Computed values

We ran PBEsol ΔSCF on r²SCAN geometries on a Ti atom (bonded to 6 N at 1.74 to 2.55 Å; bonded to the added N; 0.3 Å outside the electrode's outer plane) at N on O's site (2.1 Å into the amorphous HfO2 from the electrode's outer plane) in a stack of amorphous HfO2 between TiN(001) electrodes with 5.2 more O per nm² (remark: atoms' shifts narrowly missed their lab check; one small model of the interface; the stack has a lower, rebuilt form) and found that its ΔBE (Ti 2p, same atom, with defect minus without) is -0.77 eV, its initial-state component of the Ti 2p CLS vs. the same atom in the defect-free cell is -1.01 eV and its final-state component of the Ti 2p CLS vs. the same atom in the defect-free cell is 0.24 eV. We ran HSE06 ΔSCF on r²SCAN geometries on Y_Ti in anatase titanium dioxide (charge -1, atom: Ti with 6 O at 1.91 to 2.00 Å, 3.1 Å from the defect) (remark: such values missed their lab check, which had only other elements) and found that its Ti 2p binding energy shift with respect to the pristine bulk is -0.20 eV. We ran r²SCAN ΔSCF on a Ti atom (bonded to 3 N at 2.06 to 2.13 Å, 1 C at 2.08 Å and 2 O at 2.14 to 2.23 Å; bonded to the added C; in the electrode's outer plane that the polarization points towards) at C on O's site (1.4 Å outside the electrode's outer plane that the polarization points towards) in a stack of orthorhombic Hf0.5Zr0.5O2 capacitor with TiN(111) electrodes and an excess of 5.6 oxygen atoms per nm² (remark: atoms' shifts narrowly missed their lab check; one small model of the interface; the oxide has a head-to-head domain wall) and found that its ΔBE (Ti 2p, same atom, with defect minus without) is -0.08 eV.